Calculated properties

DFT (LDA) gives perovskite BaTiO3 with 1 Ga for Ti and 1 interstitial H in 8 formula units (lowest arrangement found, stress-free, space group P1, pseudocubic axes a ≤ b ≤ c) (remark: the same calculation in r2SCAN+rVV10 missed its lab check; the cell is polar, so this may be a frozen ferroelectric's response) an ω_soft (E ∥ a) of 86 cm⁻¹, a soft-mode frequency (E ∥ b) of 162 cm⁻¹, a soft phonon frequency for polarization along c of 150 cm⁻¹, a relative weight of the soft mode in the phonon part of the permittivity (E ∥ a) of 0.70, a proportion of the ionic dielectric response along b arising from the soft phonon of 0.17 and a c-axis soft-mode contribution normalized to the c-axis ionic dielectric constant of 0.12.

DFT-PBEsol predicts that a perovskite SrZrO₃ supercell of 8 formula units with 2 Zr replaced by Y and 1 O removed (most stable configuration found, stress-free, Pm symmetry, pseudocubic setting (a ≤ b ≤ c)) (remark: the same calculation in r2SCAN+rVV10 missed its lab check; the cell is polar, so this may be a frozen ferroelectric's response) has an ω_soft (E ∥ a) of 61 cm⁻¹, a soft-mode frequency (E ∥ b) of 209 cm⁻¹, a soft phonon frequency for polarization along c of 64 cm⁻¹, a relative weight of the soft mode in the phonon part of the permittivity (E ∥ a) of 0.21, a proportion of the ionic dielectric response along b arising from the soft phonon of 0.22 and a c-axis soft-mode contribution normalized to the c-axis ionic dielectric constant of 0.14.

DFT (LDA) predicts that Sr-substituted rocksalt CaO (8 Sr_Ca per 16-f.u. cell) (single stress-free SQS cell, P1, axes apc ≤ bpc ≤ cpc) (remark: the same calculation in r2SCAN+rVV10 missed its lab check) has an ω_soft (E ∥ a) of 155 cm⁻¹, a soft-mode frequency (E ∥ b) of 179 cm⁻¹, a soft phonon frequency for polarization along c of 174 cm⁻¹, a relative weight of the soft mode in the phonon part of the permittivity (E ∥ a) of 0.14, a proportion of the ionic dielectric response along b arising from the soft phonon of 0.13 and a c-axis soft-mode contribution normalized to the c-axis ionic dielectric constant of 0.21.

DFT (LDA) gives rutile TiO2 with 2 Y for Ti and 1 W for Ti in 16 formula units (lowest arrangement found, stress-free, space group P1, the ideal rutile cell's axes a ≤ b) (remark: the same calculation in r2SCAN+rVV10 missed its lab check; the rutile cell can't hold a distortion that may lower it; the cell is polar, so this may be a frozen ferroelectric's response; undoped rutile TiO2 comes out much too soft) an ω_soft (E ∥ a) of 51 cm⁻¹, a soft-mode frequency (E ∥ b) of 97 cm⁻¹, a soft phonon frequency for polarization along c of 58 cm⁻¹, a relative weight of the soft mode in the phonon part of the permittivity (E ∥ a) of 0.11, a proportion of the ionic dielectric response along b arising from the soft phonon of 0.28 and a c-axis soft-mode contribution normalized to the c-axis ionic dielectric constant of 0.31.

r2SCAN+rVV10 gives perovskite SrHfO3 with 1 In for Hf and 1 F for O in 8 formula units (lowest arrangement found, stress-free, space group P1, pseudocubic axes a ≤ b ≤ c) (remark: this method missed its lab check) an ω_soft (E ∥ a) of 136 cm⁻¹, a soft-mode frequency (E ∥ b) of 136 cm⁻¹, a soft phonon frequency for polarization along c of 131 cm⁻¹, a relative weight of the soft mode in the phonon part of the permittivity (E ∥ a) of 0.11, a proportion of the ionic dielectric response along b arising from the soft phonon of 0.11 and a c-axis soft-mode contribution normalized to the c-axis ionic dielectric constant of 0.14.

DFT-PBEsol gives anatase TiO₂:Mg,Sb (1 Mg and 2 Sb at Ti sites, 16-formula-unit cell) (relaxed to zero stress, lowest-energy configuration sampled, SG C2, axes as in ideal anatase, a ≤ b) (remark: the same calculation in r2SCAN+rVV10 missed its lab check) an ω_soft (E ∥ a) of 244 cm⁻¹, a soft-mode frequency (E ∥ b) of 244 cm⁻¹, a soft phonon frequency for polarization along c of 309 cm⁻¹, a relative weight of the soft mode in the phonon part of the permittivity (E ∥ a) of 0.13, a proportion of the ionic dielectric response along b arising from the soft phonon of 0.13 and a c-axis soft-mode contribution normalized to the c-axis ionic dielectric constant of 0.31.

DFT (LDA) gives anatase TiO₂:Zn,W (1 Zn and 1 W at Ti sites, 16-formula-unit cell) (most stable configuration found, fully relaxed cell, orthorhombic Pmm2, parent anatase axes with a ≤ b) (remark: the same calculation in r2SCAN+rVV10 missed its lab check) an ω_soft (E ∥ a) of 125 cm⁻¹, a soft-mode frequency (E ∥ b) of 246 cm⁻¹, a soft phonon frequency for polarization along c of 330 cm⁻¹, a relative weight of the soft mode in the phonon part of the permittivity (E ∥ a) of 0.18, a proportion of the ionic dielectric response along b arising from the soft phonon of 0.50 and a c-axis soft-mode contribution normalized to the c-axis ionic dielectric constant of 0.23.

DFT-PBEsol gives perovskite-phase PbTiO₃ ((111)-oriented film under -2% biaxial strain, space group P1, pseudocubic axes with a ≤ b ≤ c) (remark: the same calculation in r2SCAN+rVV10 missed its lab check; functionals give different space groups; the cell is polar, so this may be a frozen ferroelectric's response; r2SCAN+rVV10 missed a lab check of how strain shifts anatase's soft mode) an ω_soft (E ∥ a) of 62 cm⁻¹, a soft-mode frequency (E ∥ b) of 62 cm⁻¹, a soft phonon frequency for polarization along c of 62 cm⁻¹, a relative weight of the soft mode in the phonon part of the permittivity (E ∥ a) of 0.32, a proportion of the ionic dielectric response along b arising from the soft phonon of 0.62 and a c-axis soft-mode contribution normalized to the c-axis ionic dielectric constant of 0.35.

DFT-PBEsol predicts that rutile-structured TiO₂ with Ti-site co-substitution of 1 La and 1 Sb per 16-f.u. supercell (most stable of the configurations tested, unstressed P1 structure, axes as in ideal rutile with a ≤ b) (remark: the same calculation in r2SCAN+rVV10 missed its lab check; the rutile cell is partly reconstructed; the rutile cell can't hold a distortion that may lower it; the cell is polar, so this may be a frozen ferroelectric's response; undoped rutile TiO2 comes out much too soft) has an ω_soft (E ∥ a) of 68 cm⁻¹, a soft-mode frequency (E ∥ b) of 68 cm⁻¹, a soft phonon frequency for polarization along c of 56 cm⁻¹, a relative weight of the soft mode in the phonon part of the permittivity (E ∥ a) of 0.09, a proportion of the ionic dielectric response along b arising from the soft phonon of 0.19 and a c-axis soft-mode contribution normalized to the c-axis ionic dielectric constant of 0.16.

r2SCAN+rVV10 predicts that the RP-type layered perovskite Sr₄Zr₃O₁₀ ((001) epilayer, biaxial strain 0%, SG P21/c, ideal R-P axes, a ≤ b) (remark: this method missed its lab check; the Ruddlesden-Popper cell can't hold tilts that may lower it; r2SCAN+rVV10 missed a lab check of how strain shifts anatase's soft mode) has an ω_soft (E ∥ a) of 120 cm⁻¹, a soft-mode frequency (E ∥ b) of 120 cm⁻¹, a soft phonon frequency for polarization along c of 153 cm⁻¹, a relative weight of the soft mode in the phonon part of the permittivity (E ∥ a) of 0.19, a proportion of the ionic dielectric response along b arising from the soft phonon of 0.19 and a c-axis soft-mode contribution normalized to the c-axis ionic dielectric constant of 0.20.

r2SCAN+rVV10 predicts that RP-phase Sr₄Ti₃O₁₀ with 4 Ba_Sr per 2 f.u. (lowest arrangement found, stress-free, space group Fmm2, the ideal Ruddlesden-Popper cell's axes a ≤ b) (remark: this method missed its lab check; functionals disagree on whether it's polar; the cell is polar, so this may be a frozen ferroelectric's response) has an ω_soft (E ∥ a) of 80 cm⁻¹, a soft-mode frequency (E ∥ b) of 80 cm⁻¹, a soft phonon frequency for polarization along c of 130 cm⁻¹, a relative weight of the soft mode in the phonon part of the permittivity (E ∥ a) of 0.23, a proportion of the ionic dielectric response along b arising from the soft phonon of 0.23 and a c-axis soft-mode contribution normalized to the c-axis ionic dielectric constant of 0.11.

DFT (LDA) predicts that rutile TiO₂ with 1 Ti replaced by In and 1 O by F in a supercell of 16 formula units (stress-free Cm structure, most stable atomic arrangement found, ideal rutile cell setting (a ≤ b)) (remark: the same calculation in r2SCAN+rVV10 missed its lab check; functionals disagree on how polar it is; the cell is polar, so this may be a frozen ferroelectric's response; undoped rutile TiO2 comes out much too soft) has an ω_soft (E ∥ a) of 45 cm⁻¹, a soft-mode frequency (E ∥ b) of 45 cm⁻¹, a soft phonon frequency for polarization along c of 57 cm⁻¹, a relative weight of the soft mode in the phonon part of the permittivity (E ∥ a) of 0.48, a proportion of the ionic dielectric response along b arising from the soft phonon of 0.48 and a c-axis soft-mode contribution normalized to the c-axis ionic dielectric constant of 0.55.

DFT-PBEsol predicts that perovskite-type BaZrO₃ co-doped on the Zr sublattice with 1 In and 1 Ta per 8 formula units (stress-free P1̄ structure, most stable ordering found, pseudocubic frame with a ≤ b ≤ c) (remark: the same calculation in r2SCAN+rVV10 missed its lab check; its symmetry isn't settled) has an ω_soft (E ∥ a) of 96 cm⁻¹, a soft-mode frequency (E ∥ b) of 96 cm⁻¹, a soft phonon frequency for polarization along c of 101 cm⁻¹, a relative weight of the soft mode in the phonon part of the permittivity (E ∥ a) of 0.23, a proportion of the ionic dielectric response along b arising from the soft phonon of 0.17 and a c-axis soft-mode contribution normalized to the c-axis ionic dielectric constant of 0.30.

DFT-PBEsol gives RP-phase Sr₄Ti₃O₁₀ with 2 Hf_Ti per 2 f.u. (most stable ordering found, fully relaxed to zero stress, space group P21/c, a ≤ b in the undistorted Ruddlesden-Popper cell) (remark: the same calculation in r2SCAN+rVV10 missed its lab check; the Ruddlesden-Popper cell can't hold tilts that may lower it) an ω_soft (E ∥ a) of 113 cm⁻¹, a soft-mode frequency (E ∥ b) of 113 cm⁻¹, a soft phonon frequency for polarization along c of 212 cm⁻¹, a relative weight of the soft mode in the phonon part of the permittivity (E ∥ a) of 0.15, a proportion of the ionic dielectric response along b arising from the soft phonon of 0.15 and a c-axis soft-mode contribution normalized to the c-axis ionic dielectric constant of 0.28.

DFT-PBEsol gives anatase TiO2 with 1 Sc for Ti and 1 interstitial Li in 16 formula units (lowest arrangement found, stress-free, space group Pmm2, the ideal anatase cell's axes a ≤ b) (remark: the same calculation in r2SCAN+rVV10 missed its lab check) an ω_soft (E ∥ a) of 51 cm⁻¹, a soft-mode frequency (E ∥ b) of 65 cm⁻¹, a soft phonon frequency for polarization along c of 318 cm⁻¹, a relative weight of the soft mode in the phonon part of the permittivity (E ∥ a) of 0.35, a proportion of the ionic dielectric response along b arising from the soft phonon of 0.12 and a c-axis soft-mode contribution normalized to the c-axis ionic dielectric constant of 0.11.

DFT-PBEsol gives perovskite SrTiO3 with 2 Na for Sr and 2 Nb for Ti in 8 formula units (one quasi-random cell, stress-free, space group P1, pseudocubic axes a ≤ b ≤ c) (remark: the same calculation in r2SCAN+rVV10 missed its lab check; functionals give different space groups; the cell is polar, so this may be a frozen ferroelectric's response; omits the quantum motion that keeps real SrTiO3 non-polar) an ω_soft (E ∥ a) of 32 cm⁻¹, a soft-mode frequency (E ∥ b) of 88 cm⁻¹, a soft phonon frequency for polarization along c of 32 cm⁻¹, a relative weight of the soft mode in the phonon part of the permittivity (E ∥ a) of 0.29, a proportion of the ionic dielectric response along b arising from the soft phonon of 0.12 and a c-axis soft-mode contribution normalized to the c-axis ionic dielectric constant of 0.27.